Crystal & Space group & Case & lab value & Theory & Remark & Work function [eV] \\
\hline
AuCuGe2 & P-3m1 & (10-10) surface, 13.7 Å film & - & PBE & - & 4.55 \\
Hf2Se5TeZr & - & neutral Te on the Se site (Te(Se)) (site 3 of 5) in a sheet, 27-atom host supercell & - & PBEsol & doubtful & 5.00 \\
TaPtS4 & - & sheet & - & HSE06 & doubtful: this k-mesh is coarse for a metal & 5.31 \\
Ge2HfTi(010) slab & Amm2 & 7.6-Å-thick slab & - & AM05 & - & 3.55 \\
TiNiSi4 & R-3m & (11-20) surface, 5.5 Å film & - & LDA & - & 4.78 \\
LuAl3 & P63/mmc & (0001) surface, 9.2 Å film & - & PBEsol & - & 4.07 \\
N3TiVW(010) slab & Amm2 & 4.3-Å-thick slab & - & PBE & - & 4.08 \\
AuInSn2 & - & slab model of the (110) surface, approximately 7 Å thick, indexed in the ordered unit cell, with Ag on the outermost In sites & - & WC & doubtful & 4.26 \\
PdPtSbSn(11-20) slab & P3m1 & 8.2-Å-thick slab & - & PBEsol & - & 4.72 \\
MoSi4W & - & slab model of the (100) surface, thickness ≈ 8 Å, indexed as {001} in the underlying tetragonal cell, Al substituted for the outermost Si & - & RPBE & - & 3.20 \\
Al6Co & - & slab model of the (100) surface, film thickness ~9 Å, {310}-oriented with respect to the parent cubic axes, Fe in place of the outermost Al & - & PBE & - & 4.43 \\
1T-titanium diselenide & - & freestanding sheet, 2L & - & PBE+D2 & - & 5.36 \\
ThGe2 (thorium digermanide) & Cmcm & (001) facet, 7.9-Å-thick slab & - & PBEsol & - & 3.70 \\
N2NbZr(11-20) slab & P-6m2 & 9.2-Å-thick slab & - & optB88-vdW & - & 4.07 \\
body-centered tetragonal indium(001) slab & - & 9.1-Å-thick slab & In (I4/mmm): work function 4.1 eV & LDA & - & 4.20 \\
Al4TaTi(010) slab & Amm2 & 5.8-Å-thick slab & - & PBEsol & - & 4.36 \\